corundum (Al2O3), O self-interstitial adjacent to H at an interstitial site (O_i–H_i), charge 0, spin 1/2, about C1 symmetry, nucleus: Al with 6 O at 1.80 to 2.24 Å, 1.8 Å from the atom with the most spin
functional: HSE06
remark: this charge is never the stable one; the isotropic part lacks core polarization
a_iso(²⁷Al): -15.0 MHz
axial part b of the aluminum-27 hyperfine interaction (A∥ = A_iso + 2b): 1.23 MHz

wurtzite AlN (P63mc), C on Al's site, charge -2, spin 1/2, about Cs symmetry, nucleus: Al with 4 N at 1.83 to 1.91 Å, 4.39 Å from the atom with the most spin
functional: DD-PBE0 on HSE06 geometries
remark: this charge is never the stable one; the isotropic part lacks core polarization
a_iso(²⁷Al): 7.47 MHz
axial part b of the aluminum-27 hyperfine interaction (A∥ = A_iso + 2b): 0.71 MHz